Formula  Space group  Theory  Result
Mg14CoCrO16  P4/mmm, no. 123  HSE06  computed energy band gap 0.0 eV
C10H12MnN2O8S2  P21/c, no. 14  r2SCAN+rVV10  spontaneous magnetization 0.17 T